DFT results

We ran r²SCAN-D4//ωB97X-D3(BJ) on gaseous Co(NH2)⁻ (quartet, anion of: amidocobalt) (remark: the doublet is spin-contaminated, so the true gap may differ much) and found that its ΔEel(quartet → doublet) is 0.41 eV.